Simulation summary

- ordered Sb2Se2.5S0.5, 2D sheet: DFT (PBEsol) (remark: doubtful) ionization energy 5.25 eV
- Ba2HgO2Br2 (C2/m), (010) surface, 6.4 Å film: hybrid DFT (HSE06) ionization energy 5.67 eV
- In5N2As2Sb (#8), (010) facet, 4.0 Å thick layer: DFT (PBEsol) ionization energy 5.23 eV
- Tl4SSe (C2/m), (010) surface, 8.7 Å film: DFT (PBEsol) ionization energy 3.93 eV
- InAl3As3Sb (#160), (11-20) facet, 6.3 Å thick layer: DFT (r2SCAN) ionization energy 5.35 eV
- NaLi4NBr2 (#166), (11-20) facet, 3.8 Å thick layer: HSE12s ionization energy 3.94 eV
- MgCd2SSe2 (#44), (010) facet, 12.6 Å thick layer: DFT (r2SCAN) ionization energy 6.34 eV
- Rb2VSe5 (C2), (001) surface, 14.8 Å film: HISS (remark: not the ground state; doubtful: this k-mesh is coarse for a metal) ionization energy 4.82 eV
- CaBi2O4 (calcium bismuth oxide) (#12), (001) facet, 12.2 Å thick layer: r2SCAN+rVV10 ionization energy 5.82 eV
- Rb2ReBr6 (Fm-3m), (111) surface, 12.1 Å film: optPBE-vdW (remark: not the ground state) ionization energy 5.52 eV
- Mg2STe (I-42d), (110) surface, 4.3 Å film: DFT (r2SCAN) ionization energy 6.40 eV
- Ca2Hf3O8 (calcium hafnium oxide) (#12), (100) facet, 5.2 Å thick layer: HSEsol ionization energy 5.13 eV
- Mg3S2Se (#71), (010) facet, 13.2 Å thick layer: DFT (r2SCAN) ionization energy 5.31 eV
- ZnHfN2 (zinc hafnium nitride) (#122), (110) facet, 5.0 Å thick layer: DFT (r2SCAN) ionization energy 3.88 eV
- AuCoF6 (gold cobalt fluoride), 2D sheet: hybrid DFT (HSE06) ionization energy 10.36 eV
- Cd2HgTe3 (cadmium mercury telluride) (#44), (010) facet, 13.8 Å thick layer: optB86b-vdW ionization energy 5.16 eV
- Al2PSb (I-42d), (110) surface, 10.3 Å film: DFT (r2SCAN) ionization energy 5.48 eV
- Ba2InO3Cl (P4/nmm), (100) surface, 4.2 Å film: DFT (PBEsol) ionization energy 4.94 eV
- B-Ta2O5 (C2/c), (001) surface, 8.0 Å film: HSEsol ionization energy 9.49 eV
- Sr2BiI (R-3m), (11-20) surface, 9.7 Å film: HSEsol ionization energy 3.96 eV
- SrSn2Se3 (strontium tin selenide) (#26), (010) facet, 11.0 Å thick layer: MS1 ionization energy 4.91 eV
- LuCuO3 (lutetium copper oxide) (#62), (100) facet, 6.1 Å thick layer: DFT (r2SCAN) ionization energy 6.30 eV
- BaHfP2 (barium hafnium phosphide) (#166), (11-20) facet, 7.8 Å thick layer: mTASK ionization energy 3.01 eV
- GaI2 (gallium iodide) (#5), (100) facet, 8.2 Å thick layer: DFT (r2SCAN) ionization energy 6.60 eV